The reaction RuO3(OH)* + H2 → RuHO2(OH)2* on AlN(0001), with NH2 on three in four of the top Al atoms and NH3 on the rest, carrying the product of N-H* + RuO4 → N-RuO3(OH)* (surface cell area 1.00 nm², p = 10 Pa) was studied in transition-state theory on r2SCAN+rVV10 (remark: not checked against measurements; other bonds change too; the polar slab has an unscreened field; the product can fall back, so it assumes a further step that takes 1 s; the reference surface relaxed to a lower form; the surface rearranged as it relaxed; with estimated vibrations), where its log10 of the net rate per site in s⁻¹, ignoring competing reactions (150 °C) equals -20.7, its log10 of the net rate per site in s⁻¹, ignoring competing reactions (250 °C) equals -17.1, its log10 of the net rate per site in s⁻¹, ignoring competing reactions (350 °C) equals -15.9 and its log10 of the net rate per site in s⁻¹, ignoring competing reactions (450 °C) equals -15.2.

The reaction In(CH3)3(g) + H* → In(CH3)2* + CH4(g) (exchange with a surface group; the molecule's C atom bonds to the surface group's H atom, and the rest of the molecule stays on the surface) at a surface N adatom on 2×2-reconstructed GaN(0001) surface with N adatoms and H coverage (surface cell area 1.05 nm²) was studied in ωB97M-V//r2SCAN+rVV10 (remark: not checked against measurements), where its adsorption energy before reaction (negative if bound) equals -0.92 eV, its reaction energy (from the separated reactants to the separated products) equals -0.79 eV, its reaction energy (from the separated reactants to the adsorbed products, before desorption) equals -1.10 eV and its desorption energy of the gaseous product equals 0.30 eV.

Within r²SCAN, Si3Ge:In (P-4m2, [In] = 3.8×10²⁰ cm⁻³, 1.04% of Si sites) (ordered alloy, periodic array of neutral dopants, site beside 2 Si and 2 Ge, at the undoped r2SCAN lattice, site symmetry mm2, no spin-orbit coupling) (remark: not checked against measurements; another form is close in energy, and other methods may prefer it) is found to have a number of free holes per dopant of 1.

Within optB88-vdW//rev-vdW-DF2, the surface reaction cyclo[C(CH2CH3)(O)CHCHCHCH](ads) → cyclo[C(CH2CH3)(O)CHCCHCH](ads) + H(ads) on Ir(211) (remark: the same calculation in rev-vdW-DF2 missed its lab check) is found to have an activation barrier from the adsorbed reactant of 1.07 eV.

A Ga atom (bonded to 5 O at 1.90 to 2.00 Å) in a-In-Ga-O (cation ratio In:Ga = 1:2) (no defects, quench #2) was studied in r²SCAN (remark: such values missed their lab check; a learned potential made the glass; the sign means little, as η is near 1), where its quadrupole coupling C_Q of ⁷¹Ga equals -16.0 MHz and its field-gradient asymmetry η equals 0.97.

Within HSE06 on r2SCAN geometries, an O atom (bonded to 3 In and 1 Zn; 2.48 Å from the defect) at an O vacancy holding two H (charge 0; as two H on metals; the missing O was bonded to 2 In and 1 Ga; nearest metals Ga at 1.8 Å, In at 2.1 Å, In at 2.4 Å, Ga at 3.4 Å and Zn at 3.5 Å) in amorphous In-Ga-Zn oxide (In:Ga:Zn = 3:1:2) (remark: such values missed their lab check; a learned potential made the glass) is found to have a quadrupole coupling C_Q of ¹⁷O of 4.18 MHz.

Within RPBE//rev-vdW-DF2, SiI3OC(CH3)(CHC(CH3)(O))(ads) → acac(ads) + SiI3(ads) on CoSi(100) (Co/Si-terminated) (acac: acetylacetonate) (remark: only an estimate, as no saddle converged; further bonds break past the saddle) is found to have an energy of the transition state relative to the gas-phase reactant of 0.16 eV.

Within RPBE, half-Heusler MgCuSn (remark: not checked against measurements) is found to have a Fermi surface area summed over both spins of 27.2 Å⁻², a mean Fermi velocity of 10.4 ×10⁵ m/s and a density of states at the Fermi level of 0.356 states/(eV atom).

Within GGA-PBEsol, Pd5HgSe in P4/mmm (r2SCAN-optimized geometry) is found to have a product ρλ of resistivity and mean free path (constant mean free path, along a) of 28.2 ×10⁻¹⁶ Ω m², a product ρλ of resistivity and mean free path (constant mean free path, along c) of 25.6 ×10⁻¹⁶ Ω m² and a product ρλ of resistivity and mean free path (constant mean free path, from the conductivity's mean over directions) of 27.3 ×10⁻¹⁶ Ω m².

Within r2SCAN ΔSCF on r2SCAN+rVV10 geometries, a C atom (in C12H31MoN4; bonded to 3 H and C; C-C 1.53 Å; one of 3 alike) of the adsorbed product of the step O-H* + Mo(NtBu)2(NMe2)2 → O-Mo(NtBu)(NHtBu)(NMe2)2* on α-cristobalite SiO2(101) with 4.9 single silanols per nm² (coverage 0.61 per nm²) (remark: not checked against measurements; the product may have lower forms) is found to have a core-level C 1s binding-energy shift (relative to C bonded to 3 H and C in gaseous Mo(NtBu)2(NMe2)2) of 0.12 eV, an initial-state part of the C 1s shift (relative to C bonded to 3 H and C in gaseous Mo(NtBu)2(NMe2)2) of 0.62 eV and a final-state (screening) part of the C 1s shift (relative to C bonded to 3 H and C in gaseous Mo(NtBu)2(NMe2)2) of -0.50 eV.

A rhodium-on-aluminum substitution (Rh_Al) in α-aluminum(III) oxide (total magnetization (μB): 1 for q = +1, 0 for q = 0) was studied in DD-r2SCAN, where its transition level above valence band (+1/0) equals 2.43 eV and its transition level below conduction band (+1/0) equals 7.71 eV.

Within HSE06 + Boltzmann transport with a constant mean free path, LiPdAl2 in Fm-3m (r2SCAN-optimized geometry) (remark: the same calculation in r2SCAN missed its lab check) is found to have an ordinary weak-field Hall coefficient at 295 K (negative if electron-like) of 2.31 ×10⁻¹⁰ m³/C.

Within GGA-PBEsol, Ce-substituted Pca2₁ ZrO2, 6.25% of cation sites ((001) film, -3% biaxial strain, Zr30Ce2O64 SQS cell, single domain, axis 1 = long axis, axis 3 ∥ P (fluorite reference)) (remark: not checked against measurements; functionals disagree widely) is found to have a piezoelectric constant e33 of -0.65 C/m².

Interstitial Zr in ZrSi2 in Cmcm was studied in RPBE + transition-state theory with r2SCAN vibrations (remark: the same calculation in r2SCAN missed its lab check on diffusion in compounds; a lower path may exist), where its log10 of the defect's own diffusion coefficient in cm²/s at 300 °C (along a) equals -7.4.

A Hf atom (in Br3Hf; bonded to 3 Br, and to Cl of the surface) of reacted HfBr4 (split into Br3ClHf (with Cl from the slab, with no bond to the surface) and Br (on Si)) on chlorine-passivated Si(100)-2×1 surface with a single Cl on every dimer atom (areal coverage of 0.85 per square nanometer) was studied in r2SCAN+rVV10 (remark: other products may be lower), where its bond length Hf-Br equals 2.45 Å, its bond length Hf-Cl (to the surface) equals 2.30 Å and its height above the adsorbate-free surface's top heavy atom equals 3.7 Å.

Within r2SCAN on r2SCAN+rVV10 geometries, a free-standing (110) film of 6 cation layers cut from tetragonal (P42/nmc) HfO2 (indexed on a 3.6 × 3.6 × 5.2 Å cell, with 1 × (O replaced by 2 Cl) on each face per 26 Å² cell) (remark: not checked against measurements; the film left that phase as it relaxed, and what it became depends on the search; the bare film was held to its symmetry) is found to have an energy change from the bare film (per O replaced by 2 Cl, taking up HCl and giving off H2O, negative if favorable) of -2.028 eV.